Formula, Case, Method, Remark, Result
a-SiO2 with an OH site density of 4.1 sites/nm², "tetrakis(dimethylamido)molybdenum adsorbed on a full inhibitor layer of bis(dimethylamino)dimethylsilane (bound by SiMe2(NMe2)2 + H* → SiC4H12N* + C2H7N; 2.1 per nm²), 1.45 nm² periodic slab, gas held at 10 Pa", transition-state theory on ωB97M-V//r²SCAN+rVV10, not checked against measurements; one patch of a glass that a learned potential made; the slab has a lower form; with estimated vibrations, "lg θeq for molecular adsorption at 250 °C, with no reactions considered -7.7"
clean TiN(100), "bis(ethylcyclopentadienyl)ruthenium adsorbed on a full inhibitor layer of diethyl disulfide (bound by Et2S2 → 2 C2H5S*; 2.8 per nm²), less one molecule per cell,, 1.78 nm² periodic slab, gas held at 10 Pa", transition-state theory on optB88-vdW//r²SCAN+rVV10, not checked against measurements; with estimated vibrations, "lg θeq for molecular adsorption at 250 °C, with no reactions considered -5.8"
clean copper (111) surface, "Co(CO)3(NO) adsorbed on a full inhibitor layer of butanethiol (bound by BuSH → C4H9S* + ½ H2; 6.1 per nm²), 1.48 nm² periodic slab, gas held at 10 Pa", transition-state theory on r²SCAN+rVV10, not checked against measurements; with estimated vibrations, "lg θeq for molecular adsorption at 250 °C, with no reactions considered -10.6"
amorphous HfO2 with 6.7 OH per nm², "tetrakis(dimethylamido)hafnium adsorbed on a full inhibitor layer of 1,2-ethanedithiol (bound by ethanedithiol + OH* → C2H5S2* + H2O; 3.3 per nm²), 1.19 nm² cell, gas at 10 Pa", transition-state theory on optB88-vdW//r²SCAN+rVV10, not checked against measurements; one patch of a glass that a learned potential made; with estimated vibrations, "lg θeq for molecular adsorption at 250 °C, with no reactions considered -6.9"
clean ruthenium (0001) surface, "tris(tert-butoxy)(hydroxy)silane adsorbed on a full inhibitor layer of (dimethylamino)trimethylsilane (bound by SiMe3(NMe2) → SiC5H14N* + ½ H2; 1.9 per nm²), less one molecule per cell,, 1.57 nm² periodic slab, gas held at 10 Pa", transition-state theory on optB88-vdW//r²SCAN+rVV10, not checked against measurements; with estimated vibrations, "lg θeq for molecular adsorption at 250 °C, with no reactions considered -2.8"
clean tungsten (110) surface, "MoCl5 adsorbed on a full inhibitor layer of 1,2-ethanedithiol (bound by ethanedithiol → C2H5S2* + ½ H2; 3.4 per nm²), 1.48 nm² periodic slab, gas held at 10 Pa", transition-state theory on r²SCAN+rVV10, "not checked against measurements; the adsorbed precursor is ionized, so this holds only at about one per cell; with estimated vibrations", "lg θeq for molecular adsorption at 400 °C, with no reactions considered 0.0"
rutile SnO2(110) with 4.7 nm⁻² terminal OH and 4.7 nm⁻² bridging OH, "HfCl4 adsorbed on a full inhibitor layer of (dimethylamino)trimethylsilane (bound by SiMe3(NMe2) + H* → SiC3H9* + C2H7N; 2.3 per nm²), less one molecule per cell,, 1.29 nm² periodic slab, gas held at 10 Pa", transition-state theory on rev-vdW-DF2//r²SCAN+rVV10, not checked against measurements; sensitive to the slab's thickness; with estimated vibrations, "lg θeq for molecular adsorption at 250 °C, with no reactions considered -0.5"
"bare TaN(100) (cubic, distorted)", "(cyclopentadienyl)tris(dimethylamido)hafnium adsorbed, 1.54 nm² periodic slab, gas held at 10 Pa", transition-state theory on rev-vdW-DF2//r²SCAN+rVV10, not checked against measurements; a structure isn't fully relaxed; includes a rearrangement of the surface; its electronic state is in doubt; the ideal slab's distortion is peculiar to this cell, "lg θeq for molecular adsorption at 250 °C, with no reactions considered 0.0"
"amorphous Si2N2O (1.7 NH2/nm², 3.4 OH/nm², 3.4 NH/nm²)", "bis(cyclopentadienyl)ruthenium adsorbed, 1.18 nm² periodic slab, gas held at 10 Pa", transition-state theory on HSE06-D3(BJ)//r²SCAN+rVV10, not checked against measurements; one patch of a glass that a learned potential made; the slab has a lower form, "lg θeq for molecular adsorption at 250 °C, with no reactions considered -5.3"